Simulation summary

crystal, case, theory, remark, shortest C_ads–Ga_surf bond distance [Å], maximum adsorption-induced Co–C bond length change [Å], largest Δr(C–C) upon adsorption [Å], maximum adsorption-induced C–H bond length change [Å]
"CoCp2 adsorbed on fluorinated β-Ga2O3(010), with 2.9 terminal F and 8.7 bridging F per nm²", "coverage 0.73 per nm², intact", r²SCAN+rVV10, "the surface is metastable, as it has a lower form; a bond of the surface opens", 2.05, -0.086, 0.084, 0.020